Crystal, System, Functional, Remark, O 1s BE shift (initial state only) vs. mean O BE of the defect-free film [eV], Change in the atom's initial-state O 1s binding energy on introducing the defect [eV]
"InGaZnO4 (amorphous, low density, 5.24 g/cm³)", "O atom (bonded to 3 In and 1 Zn; 3.45 Å from the defect) at interstitial H (charge -1; as a hydroxyl; nearest metals Ga at 2.6 Å, In at 2.7 Å, In at 2.7 Å, In at 2.9 Å and Zn at 3.0 Å)", DFT-r2SCAN, "not checked against measurements; a learned potential made the glass; metals trap two of the electrons, and in HSE06 such forms are almost never as stable as charge +1; includes a lasting rearrangement of the glass; without the cell's charged background, about 0.2 eV higher per unit of positive charge; with the core hole its sign may differ", 0.12, -0.11